DFT-r2SCAN predicts that Fe₃GaGeMn₃ in P4mm, #99 has a magnetization M of 2.0 μB per atom. DFT-PBEsol gives NSc₃Se₃ in P6̄2m, #189 (-1.5% [112̄0] uniaxial strain) a V/N of 19 Å^3/atom. PBE+D3 gives BMg₆NZn₂ in P4/mmm, #123 a near-Fermi-level density of states (DOS, window half-width ≈ 0.2 eV) of 0.420 states/eV per atom. DFT-HSE06 gives an atomically thin sheet of ordered HfS₀.₇₅Te₀.₇₅Se₀.₅ (ε_biax = +1% in plane) a computed energy gap of 0.4 eV. PET-MAD-S 1.6 (machine-learned potential) gives C₅MoSi₂Ti₂ in R3m, #160 a V/N of 12 Å^3/atom. r2SCAN+D3(BJ) gives AsB₂N in Pm, #6 a near-Fermi-level density of states (DOS, window half-width ≈ 0.4 eV) of 0.113 states/eV per atom. MACE-MPA-0+D3(BJ) (machine-learned potential) gives Ba₂CaO₉Ti₃ in Cmmm, #65 a compression modulus of 183 GPa. PBE+D3(BJ) gives BiSbSe3 in R3m a lowest q = 0 optical phonon frequency ν_opt (minus sign if imaginary) of 48.04 cm^-1. DFT-PBE gives CoRu₂Si₆ in P3̄m1, #164 a ΔEf of -0.3 eV/atom. PBE+D3 gives ε-bismuth oxide ((100) in-plane biaxial strain of +1%, no out-of-plane cell relaxation) a strain energy Es of 1.076 meV atom⁻¹ and an avg. in-plane stress (+ = tension) of 0.908 GPa. PW91 predicts that Hf4MoN5 in R-3m has a near-Fermi-level density of states (DOS, window half-width ≈ 0.2 eV) of 0.397 states/eV per atom. DFT-PBE gives ScAlN2 in Cm (-1.5% uniaxial strain along [001]) a V/N of 12 Å^3/atom. DFT-r2SCAN gives HfS₈Ti₂V in Pmmm, #47 a maximum site-projected spin moment of 1.292 μ_B. DFT-PBEsol predicts that ordered TiTa₁.₅Nb₀.₅N₃ in P6̄m2, #187 (in the unit cell of Hf₂Ta₃NbN₆) has a near-Fermi-level density of states (DOS, window half-width ≈ 0.4 eV) of 0.366 states/eV per atom. SevenNet-l3i5 (machine-learned potential) gives TiNb2TaO8 in Pm (+0.8% biaxial strain in the (010) plane) a strain energy Es of 1.371 meV atom⁻¹ and an avg. in-plane stress (+ = tension) of 2.317 GPa. DFT-PBEsol gives Al₃C₆Ti₄ in P6₃/mmc, #194 (in the unit cell of Zr₄Al₃C₆) a near-Fermi-level density of states (DOS, window half-width ≈ 0.4 eV) of 0.146 states/eV per atom.